p(2×2) asymmetric-dimer phase of clean Si0.5Ge0.5(100), surface Si atom (bonded to Si and Ge, and to 2 O of the adsorbate; 0.8 Å below the adsorbate-free surface's top heavy atom) beside reacted RuO4 (split into ORu (on Ge and Si), 2 × O (on Ge and Si) and O (on Si)), coverage 0.82 per nm² by HSE06 ΔSCF on r2SCAN+rVV10 geometries (remark: its lab check passed, but had no case like this; one random arrangement of the alloy; other products may be lower) => E_B(Si 2p3/2) (adsorbate-free surface E_vac = 0, calibrated to one experimental line) 104.66 eV, Si 2p3/2 relative binding energy (substrate line set to zero) 0.44 eV
am-Al2O3 with a surface F concentration of 7.2 at./nm², Si atom (bonded to 2 N and 2 C) of intact adsorbed SiMe2(NMe2)2, coverage 0.90 per nm² by PBEsol ΔSCF on r2SCAN+rVV10 geometries (remark: its lab check passed, but had no case like this; one small patch, and a learned potential made the glass; the surface is metastable, as it has a lower form) => E_B(Si 2p3/2) (adsorbate-free surface E_vac = 0, calibrated to one experimental line) 108.36 eV
bare Si(100) p(2×2) surface with tilted dimers, surface Si atom (bonded to 3 Si, and to Ta of the adsorbate; 0.2 Å below the adsorbate-free surface's top heavy atom) beside intact adsorbed Ta(NtBu)(NEt2)3, coverage 0.42 per nm² by HSE06 ΔSCF on r2SCAN+rVV10 geometries (remark: its lab check passed, but had no case like this; at best metastable, as a reacted form is lower) => E_B(Si 2p3/2) (adsorbate-free surface E_vac = 0, calibrated to one experimental line) 103.66 eV, Si 2p3/2 relative binding energy (substrate line set to zero) -0.63 eV
bare, distorted (100) surface of cubic TaN, Si atom (bonded to H and 3 Cl, and to Ta of the surface) of intact adsorbed SiHCl3, coverage 0.65 per nm² by RPBE ΔSCF on r2SCAN+rVV10 geometries (remark: its lab check passed, but had no case like this; the thin slab distorts; the surface is metastable, as it has a lower form; partly dissociated, with a bond stretched by over 18%; the slab is probably too thin, so it may be 0.4 eV off; at best metastable, as a reacted form is lower) => binding energy of the Si 2p3/2 photoemission line (zero at the Fermi level, calibrated using one measured line) 101.22 eV